DFT results

| Crystal | Symmetry | Case | expt. | Method | Remark | Result |
|---|---|---|---|---|---|---|
| SrNiPtSn₂ | #129 | - | - | r2SCAN | - | electronic density of states near the Fermi level (within about 0.2 eV) 0.529 states/eV per atom |
| CrCo3S4 | P-43m | +2% biaxial strain in the (001) plane | - | v2-sregTM | doubtful: the average over energy may be far from the value at the Fermi level itself, and can even change the other way | electronic density of states near the Fermi level (within about 0.2 eV) 0.905 states/eV per atom |
| Heusler Co₂MnGa | - | +3.6% biaxial strain in the (001) plane, other dimensions held | unstrained Co2MnGa (L21, Fm-3m): ordered moment 3 μB (for Mn) | WC | - | electronic density of states near the Fermi level (within about 0.2 eV) 0.673 states/eV per atom; avg. Fermi velocity vF 1.834 10⁵ m/s; DOS spin polarization near EF 60.45 %; largest local magnetic moment (spin contribution) 2.717 μB |
| Mn₃FeCo₄ | #47 | - | - | PBEsol | - | electronic density of states near the Fermi level (within about 0.2 eV) 0.814 states/eV per atom; DOS spin polarization near EF 71.13 %; largest local magnetic moment (spin contribution) 2.787 μB |
| YZnSn | #194 | -0.5% biaxial strain in the (0001) plane | - | r2SCAN | - | electronic density of states near the Fermi level (within about 0.2 eV) 0.441 states/eV per atom; half-trace of the in-plane stress tensor (compression negative) -0.440 GPa |
| HfWAg | #129 | - | - | PBEsol | - | electronic density of states near the Fermi level (within about 0.2 eV) 0.465 states/eV per atom; modulus of rigidity (Hill average) 75.19 GPa; E_Hill 197.6 GPa; C11 281.3 GPa; C12 142.1 GPa; C13 137.5 GPa |
| LaCuPb | #186 | on the lattice of DyCuPb | - | r2SCAN | - | electronic density of states near the Fermi level (within about 0.2 eV) 0.155 states/eV per atom |
| TaCu₅ | #189 | +3% uniaxial strain along [0001], other dimensions held | - | r2SCAN | - | electronic density of states near the Fermi level (within about 0.2 eV) 0.371 states/eV per atom; uniaxial stress (+ tensile, − compressive) 7.800 GPa |
| TiV₂Fe | #71 | - | - | r2SCAN | - | electronic density of states near the Fermi level (within about 0.2 eV) 0.559 states/eV per atom; avg. Fermi velocity vF 4.490 10⁵ m/s; modulus of rigidity (Hill average) 91.52 GPa; E_Hill 238.0 GPa; Poisson's ratio (Voigt–Reuss–Hill average) 0.300; longitudinal sound velocity vl (polycrystalline) 6.985 km/s |
| LaCuAuSn₂ | #119 | on the lattice of LaCuAuGe2 | - | vdW-DF-cx | - | electronic density of states near the Fermi level (within about 0.2 eV) 0.261 states/eV per atom |
| Ti₃MoSi₄ | #47 | - | - | rSCAN | - | electronic density of states near the Fermi level (within about 0.2 eV) 0.558 states/eV per atom |
| SrPd₅Ge₂ | #71 | at 6 GPa | - | r2SCAN | - | electronic density of states near the Fermi level (within about 0.2 eV) 0.381 states/eV per atom |
| BaBiO3 | Pm-3m | at 8 GPa | - | LAK | - | electronic density of states near the Fermi level (within about 0.2 eV) 0.143 states/eV per atom |
| InAg₂Sb | #11 | - | - | HSE06 | - | electronic density of states near the Fermi level (within about 0.2 eV) 0.287 states/eV per atom |
| L12 Pt3In | Pm-3m | -1.6% uniaxial strain along [110] | - | r2SCAN | - | electronic density of states near the Fermi level (within about 0.2 eV) 0.714 states/eV per atom; avg. Fermi velocity vF 4.176 10⁵ m/s; total energy per atom referenced to zero strain 2.862 meV/atom; uniaxial stress (+ tensile, − compressive) -3.726 GPa |
| In₂GaSbAs₄ | #121 | on the lattice of In2GaAlAs4 | - | PBEsol | - | electronic density of states near the Fermi level (within about 0.2 eV) 0.279 states/eV per atom |
| Ca₃In₂Ge₄ | #12 | - | - | r2SCAN | - | electronic density of states near the Fermi level (within about 0.2 eV) 0.126 states/eV per atom |
| Ta₄C₃P | #166 | - | - | r2SCAN | - | electronic density of states near the Fermi level (within about 0.2 eV) 0.367 states/eV per atom |
| NiAgRu6 | P2/m | - | - | WC | - | electronic density of states near the Fermi level (within about 0.2 eV) 0.971 states/eV per atom |
| HfTa₂S₂Se₄ | #156 | +1.5% biaxial strain in the (0001) plane | - | rev-vdW-DF2 | - | electronic density of states near the Fermi level (within about 0.2 eV) 0.643 states/eV per atom; total energy per atom referenced to zero strain 5.947 meV/atom; half-trace of the in-plane stress tensor (compression negative) 2.867 GPa |
| FeIr₄Zn₂Sn | #123 | - | - | LDA | - | electronic density of states near the Fermi level (within about 0.2 eV) 0.293 states/eV per atom; DOS spin polarization near EF 4.98 %; modulus of rigidity (Hill average) 92.96 GPa; E_Hill 248.8 GPa; C11 401.1 GPa; C12 146.5 GPa |
| TaIr | #62 | on the lattice of TaCo | - | PBEsol | - | electronic density of states near the Fermi level (within about 0.2 eV) 0.476 states/eV per atom |
| YMnNiGe₂ | #119 | - | - | r2SCAN | - | electronic density of states near the Fermi level (within about 0.2 eV) 0.409 states/eV per atom; DOS spin polarization near EF -7.83 %; largest local magnetic moment (spin contribution) 3.416 μB |
| Pd₂Te₃ | #166 | - | - | HSE06+D3(BJ) | doubtful | electronic density of states near the Fermi level (within about 0.2 eV) 0.291 states/eV per atom |